DFT results

compound  case  theory  remark  O 1s XPS peak position on a binding-energy scale zeroed at the adsorbate-free surface's vacuum level and calibrated with one measured line [eV]  ΔEB(O 1s) relative to the substrate line [eV]  initial-state part of BE(O 1s) − BE(substrate O 1s) [eV]  final-state contribution to the O 1s core-level shift relative to the substrate peak [eV]
OH-terminated amorphous SiO2 (4.1 OH nm⁻²)  surface O atom (bonded to Si, and to Hf of the adsorbate; 0.5 Å below the adsorbate-free surface's top heavy atom; one of 3 alike) beside the adsorbed product of the step O-H* + (O)2Hf(C5H5)(NMe2)* → (O)3Hf(C5H5)* + HNMe2 (earlier: HfCp(NMe2)3 binds at O-H and loses NMe2 as HNMe2, then the grafted group loses NMe2 as HNMe2 to another O-H), at a coverage of 0.69/nm²  r2SCAN ΔSCF on r2SCAN+rVV10 geometries  its lab check passed, but had no case like this; one small patch, and a learned potential made the glass; the surface is metastable, as it has a lower form; the product may have lower forms  537.08  -1.13  -0.57  -0.56